DFT results

Compound; Symmetry; Case; Theory; Remark; Result
trigonal NbMoS2Se2; P3m1; -0.8% equibiaxial strain in (0001); PBE+D3(BJ); -; lattice strain perpendicular to the (0001) planes 0.259 %
rhombohedral YAlO3; R-3c; in the LaAlO3 lattice; GGA-PBEsol; -; "⟨dNN⟩ 1.999 Å; mean Y-site bond distance (CN = 12) 2.689 Å"
orthorhombic Cd3PBi; Cmme; -; RPBE; doubtful; density of states N(E) averaged over approximately EF ± 0.2 eV 0.372 states/eV per atom
rhombohedral MgCdInGa3O8; R3m; -; PBE0@PBE; -; theoretical bandgap energy 4.25 eV
MoSeS; C2/m; -2% biaxial strain in the (100) plane; r2SCAN+rVV10; doubtful; effective mass of electrons 0.52 m0
Sn5STe4; I4/mmm; +1% biaxial strain in the (001) plane, other dimensions held; PET-OMAD-S (machine-learned potential); -; "strain energy 2.191 meV per atom; avg. in-plane stress (+ = tension) 1.169 GPa"
orthorhombic Sc3TaO7; C222_1; +1.6% equibiaxial strain in (010); GGA-PBEsol; -; "longest Sc–X distance (X = first-shell neighbor) 2.408 Å; lattice strain perpendicular to the (010) planes -0.862 %"
rhombohedral PI3; R-3; -; rev-vdW-DF2; -; hole effective mass (harmonic mean over directions) 1.553 m0
orthorhombic PtNiGe2; Pmn2_1; [010], [001] shear strain component = +3.6%; GGA-PBEsol; -; "density of states N(E) averaged over approximately EF ± 0.2 eV 0.301 states/eV per atom; strain energy 5.858 meV per atom; stress in shear 3.529 GPa"
trigonal TiAsCl; P3m1; +3% equibiaxial strain in (0001); DFT-LDA; -; lowest zone-centre optic mode frequency (negative when imaginary) 149.5 1/cm
trigonal BeCdHgSe3; P3m1; -; r²SCAN; -; theoretical lowest direct bandgap 0.647 eV
Bi2Sb4Se6Te3; -; atomically thin sheet; GGA-PBE; -; "lattice parameter a 4.190 Å; lattice parameter b 21.79 Å; ⟨dNN⟩ 2.893 Å; thickness d from the bottommost to the topmost atom 7.313 Å"